r²SCAN predicts that La2Ir4AsP3 (P-4m2) has a density of states within about 0.4 eV of the Fermi level of 0.438 states/eV per atom. GGA-PBEsol gives BaCaNi2Si2 (P4mm) a density of states within about 0.4 eV of the Fermi level of 0.724 states/eV per atom. HSE gives the point defect Ti_Nb (next to 2 Al, 6 Mo and 6 Nb) in Nb6Mo5Al (C2/m) (substituted fraction x = 1/12) a density of states within about 0.4 eV of the Fermi level of 0.538 states/eV per atom. rev-vdW-DF2 gives C substituting for P in Ti2PBi (P63/mmc) (1 in 8) a density of states within about 0.4 eV of the Fermi level of 0.616 states/eV per atom. GGA-PBEsol predicts that TaCu2Co3Al3 (Amm2) has a density of states within about 0.4 eV of the Fermi level of 0.647 states/eV per atom. r²SCAN predicts that the point defect V_Zn[0] in RuNi6Zn (P4/mmm) (periodic cell with 32 atoms) has a density of states within about 0.4 eV of the Fermi level of 0.791 states/eV per atom, a spin polarisation near the Fermi level of -33.71 %, a net spin moment of the cell of 21.95 μB and a largest spin moment on one atom of 1.641 μB. HISS predicts that the point defect V_Cu[0] in Ir7Cu (Fm-3m) (periodic cell with 32 atoms) has a density of states within about 0.4 eV of the Fermi level of 0.706 states/eV per atom. HISS predicts that the point defect O_i[0] in BaW4O12 (Im-3m) (periodic cell with 34 atoms) has a density of states within about 0.4 eV of the Fermi level of 0.270 states/eV per atom. r²SCAN gives the point defect V_Ga[0] (site 1 of 3) in La2Rh3AuGa4 (P-4m2) (periodic cell with 30 atoms) a density of states within about 0.4 eV of the Fermi level of 0.610 states/eV per atom. r²SCAN predicts that La substituting for Ca in BaCaMg (C2/m) (1 in 12) has a density of states within about 0.4 eV of the Fermi level of 1.198 states/eV per atom. LDA predicts that Ti5Si2Bi (Fmmm) has a density of states within about 0.4 eV of the Fermi level of 1.069 states/eV per atom. LDA gives Ni3Si (I4/mmm) a density of states within about 0.4 eV of the Fermi level of 0.933 states/eV per atom.